Formula	Space group	Case	Theory	Remark	Result
Sr3SiO	Imma	+0.5% equibiaxial strain in (100)	PET-OMat-S+D3(BJ) (machine-learned potential)	-	E_strained − E_unstrained 0.503 meV atom⁻¹; average in-plane stress (tensile positive) 0.597 GPa
C6H11NO2	P-1	+1% uniaxial strain along [010]	r2SCAN+D3(BJ)-ATM	-	E_strained − E_unstrained 0.050 meV atom⁻¹
Hf6NO	P-3	+2% biaxial strain parallel to (0001), zero out-of-plane strain	PET-MAD-S 1.6 (machine-learned potential)	-	E_strained − E_unstrained 13.98 meV atom⁻¹; average in-plane stress (tensile positive) 6.279 GPa
GaAlIn2Se4	P1	+0.8% equibiaxial strain in (010)	PET-OMAD-S (machine-learned potential)	-	E_strained − E_unstrained 0.462 meV atom⁻¹; average in-plane stress (tensile positive) 0.360 GPa
Al3Pt2	P-3m1	uniaxially strained by +2% along [11-20]	EAM (force field)	doubtful: it relaxed to a cell whose proportions differ from the given one's by over 8%	E_strained − E_unstrained -1.712 meV atom⁻¹; uniaxial normal stress (compression negative) -1.224 GPa
Sn2SeTe	-	2D form, +1.2% in-plane biaxial strain	PET-OMat-S (machine-learned potential)	-	E_strained − E_unstrained 2.038 meV atom⁻¹; average in-plane stress (tensile positive) 1.067 N/m
ScGaAlN3	P3m1	+3.6% shear strain between [0001] and [11-20]	DFT (PBEsol)	-	E_strained − E_unstrained 4.620 meV atom⁻¹; tangential stress 4.237 GPa
Ir3Mo	P63/mmc	-1% equibiaxial strain in (0001)	MACE-MPA-0 (machine-learned potential)	-	E_strained − E_unstrained 7.648 meV atom⁻¹; average in-plane stress (tensile positive) -8.673 GPa